First-principles data

With PET-MAD-S 1.6 (machine-learned potential), we obtain for Au2ZnSiS4 (Pc) a formation energy per atom of -0.52 eV/atom.
Calculations on FeGe2C6P6 (P-31m) with DFT (LDA) (remark: doubtful: it includes the strain energy of another functional's geometry) yield a formation energy per atom of 1.20 eV/atom.
With DFT-HSE06, we obtain for SrZrSbAsO8 (Cm) a formation energy per atom of -2.17 eV/atom.
Calculations on Mn4Al3 (I4/mmm) with DFT-r2SCAN yield a formation energy per atom of 0.02 eV/atom.
Calculations on HfTi2Te6 (P-31c) with HSE06+D3(BJ) (remark: doubtful: it includes the strain energy of another functional's geometry) yield a formation energy per atom of -0.84 eV/atom.
Calculations on NiPtIr12 (P-1) with DFT-HSE06 yield a formation energy per atom of 0.03 eV/atom.
Calculations on Ti4MgSiC2 (P-6m2) with DFT-r2SCAN yield a formation energy per atom of -0.73 eV/atom.
With DFT-PBEsol, we obtain for ZrPtIn (P-62m) a formation energy per atom of -0.83 eV/atom.
With PET-OMat-S (machine-learned potential), we obtain for BaPtAs2 (Cmcm) a formation energy per atom of -0.85 eV/atom.
Calculations on ordered Si2Se2.5S0.5 (C2/m) with DFT-HSE06 (remark: doubtful: it includes the strain energy of another functional's geometry) yield a formation energy per atom of -0.13 eV/atom.
Calculations on AlNbF8 (Amm2) with rSCAN (remark: doubtful: it includes the strain energy of another functional's geometry) yield a formation energy per atom of -3.35 eV/atom.
Calculations on Cr2N (Pbcn) with DFT-r2SCAN yield a formation energy per atom of -0.25 eV/atom. Experimentally, Cr2N (P-31m) has a formation enthalpy of -114 kJ/mol (298 K).
With optPBE-vdW, we obtain for MnFe5Co2 (I4/mmm) (remark: doubtful: it includes the strain energy of another functional's geometry) a formation energy per atom of 0.04 eV/atom.
With DFT-PBEsol, we obtain for VCuIn2 (P4/mmm) a formation energy per atom of 0.14 eV/atom.
With MS-PBEl, we obtain for C28H14O6 (P21/c) (remark: doubtful: it includes the strain energy of another functional's geometry) a formation energy per atom of -0.22 eV/atom.
With SevenNet-0 (machine-learned potential), we obtain for MnFe5Co6 (Cmmm) (remark: doubtful: it relaxed to a cell whose proportions differ from the given one's by over 8%) a formation energy per atom of -0.05 eV/atom.
With DFT-HSE06, we obtain for PdNi3GeSi3 (R3) (remark: doubtful: it includes the strain energy of another functional's geometry) a formation energy per atom of -0.34 eV/atom.
With PET-OMat-S (machine-learned potential), we obtain for SrSi6 (P4/mmm) (remark: doubtful: it relaxed to a cell whose proportions differ from the given one's by over 8%) a formation energy per atom of 0.20 eV/atom.
With OFR2, we obtain for FeSn2 (Fddd) (ferromagnetically ordered) (remark: doubtful: it includes the strain energy of another functional's geometry) a formation energy per atom of 0.08 eV/atom.
Calculations on Ru4Ir5 (I4/mmm) with DFT-HSE06 yield a formation energy per atom of -0.02 eV/atom.
Calculations on In4NAsBi2 (P3m1) with PET-OMat-S (machine-learned potential) yield a formation energy per atom of 0.21 eV/atom.
With DFT-PBEsol, we obtain for LaRuRhPt3 (Imma) a formation energy per atom of -0.48 eV/atom.
Calculations on LuCuO3 (R-3c) with DFT-r2SCAN yield a formation energy per atom of -2.18 eV/atom.
With PET-OMat-S (machine-learned potential), we obtain for Ca2MgPd4Ga3 (P-4m2) a formation energy per atom of -0.72 eV/atom.
With MACE-MPA-0 (machine-learned potential), we obtain for Hf5Rh (C2/m) a formation energy per atom of -0.29 eV/atom.
Calculations on NbAlF3 (Pm-3m) with DFT-r2SCAN yield a formation energy per atom of -1.57 eV/atom.
With r²SCAN+rVV10, we obtain for Sn2CrTe6 (C2/m) a formation energy per atom of -0.21 eV/atom.
Calculations on ZrNiSi2 (Pmn2_1) with DFT-r2SCAN yield a formation energy per atom of -0.64 eV/atom.
Calculations on SrRh6Sn3P (P-6m2) with DFT-PBEsol yield a formation energy per atom of -0.62 eV/atom.
With PET-MAD-S 1.6 (machine-learned potential), we obtain for PbCd4Se5 (I4/mmm) a formation energy per atom of -0.64 eV/atom.
With TM, we obtain for Mg2PtSn (Cmc21) (remark: doubtful: it includes the strain energy of another functional's geometry) a formation energy per atom of -0.55 eV/atom.
Calculations on LaRu12B6 (R-3m) with DFT-r2SCAN yield a formation energy per atom of -0.27 eV/atom.